First-principles data

| formula | space group | functional | result |
|---|---|---|---|
| Sr₂RhRuO₈ | P1 | r2SCAN | avg. Bader charge (Sr) 1.67 e; avg. Bader charge (Rh) 1.76 e; avg. Bader charge (Ru) 2.36 e; avg. Bader charge (O) -0.93 e |
| Rb₂PtTeS | Imm2 | r2SCAN+rVV10 | avg. Bader charge (Rb) 0.78 e; avg. Bader charge (Pt) -0.24 e; avg. Bader charge (Te) -0.46 e; avg. Bader charge (S) -0.85 e |
| Sr₈AsN₄ | C2/m | r2SCAN+rVV10 | avg. Bader charge (Sr) 1.29 e; avg. Bader charge (As) -2.29 e; avg. Bader charge (N) -2.01 e |
| FrCuVF₆ | Imma | r2SCAN+U | avg. Bader charge (Fr) 0.96 e; avg. Bader charge (Cu) 1.44 e; avg. Bader charge (V) 2.13 e; avg. Bader charge (F) -0.76 e |
| C₁₆H₁₅N₃O | P1̄ | r2SCAN+rVV10 | avg. Bader charge (C) 0.16 e; avg. Bader charge (H) 0.18 e; avg. Bader charge (O) -1.26 e; avg. Bader charge (N) -1.34 e |
| La₆Ag₅Ga | Immm | r2SCAN | avg. Bader charge (La) 1.31 e; avg. Bader charge (Ag) -1.28 e; avg. Bader charge (Ga) -1.44 e |
| ScMgAu₂ | Fm3̄m | r2SCAN | avg. Bader charge (Sc) 1.66 e; avg. Bader charge (Mg) 1.60 e; avg. Bader charge (Au) -1.63 e |
| Na₂AgICl₆ | P1 | r2SCAN+rVV10 | avg. Bader charge (Na) 0.89 e; avg. Bader charge (Ag) 0.64 e; avg. Bader charge (I) 1.08 e; avg. Bader charge (Cl) -0.58 e |
| Ti7NbN8 | Fm-3m | r2SCAN | avg. Bader charge (Ti) 1.83 e; avg. Bader charge (Nb) 1.92 e; avg. Bader charge (N) -1.84 e |
| Ti₂Co₂BiSb | Pm | r2SCAN | avg. Bader charge (Ti) 1.35 e; avg. Bader charge (Co) -0.92 e; avg. Bader charge (Bi) -0.44 e; avg. Bader charge (Sb) -0.43 e |
| CsRb2BiBr6 | P21/c | r2SCAN+rVV10 | avg. Bader charge (Cs) 0.84 e; avg. Bader charge (Rb) 0.86 e; avg. Bader charge (Bi) 1.55 e; avg. Bader charge (Br) -0.68 e |
| La₅Pt₃Cu₂Al₁₅ | I4mm | r2SCAN | avg. Bader charge (La) 1.44 e; avg. Bader charge (Pt) -3.52 e; avg. Bader charge (Cu) -2.17 e; avg. Bader charge (Al) 0.51 e |
| MgPd₃Al₃ | R3̄m | r2SCAN | avg. Bader charge (Mg) 1.59 e; avg. Bader charge (Pd) -2.06 e; avg. Bader charge (Al) 1.53 e |
| C₇H₅Cl₂NO | Cc | r2SCAN+rVV10 | avg. Bader charge (C) 0.31 e; avg. Bader charge (H) 0.18 e; avg. Bader charge (O) -1.24 e; avg. Bader charge (N) -1.37 e; avg. Bader charge (Cl) -0.24 e |
| FrBaSbS₄ | P2₁/m | r2SCAN+rVV10 | avg. Bader charge (Fr) 0.85 e; avg. Bader charge (Ba) 1.52 e; avg. Bader charge (Sb) 1.61 e; avg. Bader charge (S) -1.00 e |
| C7H5N5 | P21/m | r2SCAN+rVV10 | avg. Bader charge (C) 0.69 e; avg. Bader charge (H) 0.11 e; avg. Bader charge (N) -1.09 e |